Simulation summary

We ran r2SCAN molecular dynamics on the recoil ejection of Cl from the surface of bare p(2×2) buckled-dimer (100) surface of germanium modified by adding 6.3 chlorine atoms per square nanometer (momentum imparted along the outward normal to the topmost atom, Cl, held to the surface by 1 Cl-Ge bond, 1.28 nm² surface cell at 0 K) (remark: this method missed its lab check on differences between elements' cohesive energies; from the kinematics of one elastic head-on hit from behind, so not a sputtering threshold) and found that its E_min for He ions to deliver the threshold recoil is 10.8 eV, its E_min for Ne ions to deliver the threshold recoil is 4.24 eV, its E_min for Ar ions to deliver the threshold recoil is 3.94 eV, its E_min for Kr ions to deliver the threshold recoil is 4.69 eV, its E_min for Xe ions to deliver the threshold recoil is 5.86 eV and its electron energy Ee required to produce the threshold recoil in a head-on elastic collision is 59.8 keV.

When the recoil ejection of Hf from the surface of (-111) surface of monoclinic HfO2, originally clean, then Cl-substituted (O replaced by 2 Cl, 0.8 per nm²) (θ = 0° kick along the outward normal to Hf, anchored by 5 Hf-O and 2 Hf-Cl bonds, 1.77 Å below the highest atom, 1.31 nm² cell, 0 K) is calculated with r2SCAN molecular dynamics (remark: not checked against measurements; may be off, as the trajectory didn't conserve energy well; it passes close to another atom; from the kinematics of one elastic head-on hit from behind, so not a sputtering threshold), the E_min for He ions to deliver the threshold recoil is 290 eV, the E_min for Ne ions to deliver the threshold recoil is 68.2 eV, the E_min for Ar ions to deliver the threshold recoil is 41.6 eV, the E_min for Kr ions to deliver the threshold recoil is 28.6 eV, the E_min for Xe ions to deliver the threshold recoil is 25.5 eV and the electron energy Ee required to produce the threshold recoil in a head-on elastic collision is 1020 keV.